Calculated properties

At the MS1 level, monoclinic AlGaIn4Sb6 (space group #5) shows an electronic density of states near the Fermi level (within about 0.4 eV) of 0.398 states/eV per atom. At the r²SCAN level, a Ca atom occupying a Na lattice site (Ca_Na) (site 1 of 2) in rhombohedral PbAgNa2Cl6 (space group #146) (1/8 substitution) shows an electronic density of states near the Fermi level (within about 0.4 eV) of 0.296 states/eV per atom. According to HSE06, tetragonal Al5PtTi (space group #123) has an electronic density of states near the Fermi level (within about 0.4 eV) of 0.358 states/eV per atom. At the HSE06 level, a neutral Al-on-As antisite defect (Al_As) (next to 6 In) in rhombohedral AlIn3As4 (space group #166) (cell size N_atoms = 32) shows an electronic density of states near the Fermi level (within about 0.4 eV) of 0.339 states/eV per atom. At the LDA level, a neutral Bi interstitial (Bi_i) in rhombohedral BiSnInAu3 (space group #146) (cell size N_atoms = 24) (remark: doubtful: the cells may differ in a second way, such as a distortion that only some of them made, so their differences needn't come from the stated change) shows an electronic density of states near the Fermi level (within about 0.4 eV) of 0.402 states/eV per atom. At the r²SCAN level, a Li atom occupying a Ni lattice site (Li_Ni) in trigonal Ga6Ni2Co (space group #164) (1/8 substitution) shows an electronic density of states near the Fermi level (within about 0.4 eV) of 0.487 states/eV per atom. At the r²SCAN level, Hf2Pt8AlNi5 (space group C2/m) (close pair) shows an electronic density of states near the Fermi level (within about 0.4 eV) of 0.685 states/eV per atom, a DOS spin polarization near EF of -38.04 %, a net spin magnetisation per cell of 7.82 Bohr magnetons and a maximum local spin moment of 0.951 Bohr magnetons. According to r2SCAN+rVV10, a substitutional Au atom (Au_Ti) in alpha-titanium (space group #194) (1/36 substitution) has an electronic density of states near the Fermi level (within about 0.4 eV) of 1.135 states/eV per atom. According to TM, monoclinic RhIrCa2Si2 (space group #11) has an electronic density of states near the Fermi level (within about 0.4 eV) of 0.485 states/eV per atom. According to PBEsol, a Pb atom occupying an As lattice site (Pb_As) (next to 3 Hf and 3 Ta) in trigonal Ta3HfC2As2 (space group #156) (1/8 substitution) has an electronic density of states near the Fermi level (within about 0.4 eV) of 0.271 states/eV per atom. According to PBEsol, a Fe atom occupying a Co lattice site (Fe_Co) (site 1 of 2) in tetragonal Ga2NiCo2IrMn2 (space group #115) (1/8 substitution) has an electronic density of states near the Fermi level (within about 0.4 eV) of 0.570 states/eV per atom, a DOS spin polarization near EF of 36.68 %, a net spin magnetisation per cell of 34.79 Bohr magnetons and a maximum local spin moment of 3.055 Bohr magnetons. At the MGGAC level, a Na atom occupying a Ta lattice site (Na_Ta) (3-fold site) in hexagonal AlTa4C3 (space group #194) (x_Na = 3.12%) shows an electronic density of states near the Fermi level (within about 0.4 eV) of 0.257 states/eV per atom. According to HSE06, a neutral vanadium-on-Ir antisite defect in hexagonal IrV2C (space group #194) (cell size N_atoms = 32) has an electronic density of states near the Fermi level (within about 0.4 eV) of 0.447 states/eV per atom. According to vdW-DF3-opt1, tetragonal La4PSe2S (space group #139) has an electronic density of states near the Fermi level (within about 0.4 eV) of 0.476 states/eV per atom and a ΔE_mix vs. I4/mmm La4PSe3 and I4/mmm La4PS3 of 12.62 meV per atom. According to r²SCAN, Ga substituting for Al in Zr2Al2Si2C5 (space group R-3m) (12.5% Ga) (remark: doubtful: differences from other cells or methods may come from unequal k-meshes, smearings or other settings) has an electronic density of states near the Fermi level (within about 0.4 eV) of 0.130 states/eV per atom. According to PBEsol, a Cu atom occupying a Co lattice site (Cu_Co) in cubic Co6Zr2B (space group #225) (1/24 substitution) has an electronic density of states near the Fermi level (within about 0.4 eV) of 0.737 states/eV per atom, a DOS spin polarization near EF of -26.40 %, a net spin magnetisation per cell of 7.779 Bohr magnetons and a maximum local spin moment of 0.588 Bohr magnetons. At the r²SCAN level, monoclinic Bi4Au2Rh (space group #12) shows an electronic density of states near the Fermi level (within about 0.4 eV) of 0.445 states/eV per atom. According to PBEsol, orthorhombic Au8WMo3 (space group #44) has an electronic density of states near the Fermi level (within about 0.4 eV) of 0.802 states/eV per atom and a ΔE_mix vs. Cmcm MoAu2 and Cmcm WAu2 of -1.589 meV per atom. According to AM05, an Y atom occupying a Nb lattice site (Y_Nb) in hexagonal Au2Nb (space group #191) (1/9 substitution) has an electronic density of states near the Fermi level (within about 0.4 eV) of 0.341 states/eV per atom. According to r²SCAN, Hf2TaSn2Se10 (space group C2/m) has an electronic density of states near the Fermi level (within about 0.4 eV) of 0.174 states/eV per atom. At the PBEsol level, a Ni atom occupying a Pd lattice site (Ni_Pd) in orthorhombic Pd2B (space group #58) (x_Ni = 25%) shows an electronic density of states near the Fermi level (within about 0.4 eV) of 0.297 states/eV per atom. At the r²SCAN level, BiRu2AlO6 (space group R3) shows an electronic density of states near the Fermi level (within about 0.4 eV) of 0.379 states/eV per atom, a DOS spin polarization near EF of -87.05 % and a maximum local spin moment of 0.813 Bohr magnetons. According to vdW-DF2, rhombohedral Co2IrSc4 (space group #166) has an electronic density of states near the Fermi level (within about 0.4 eV) of 0.655 states/eV per atom. According to HISS, a Si atom occupying a C lattice site (Si_C) in orthorhombic ditungsten carbide (W2C) (space group #60) (1/8 substitution) has an electronic density of states near the Fermi level (within about 0.4 eV) of 0.347 states/eV per atom.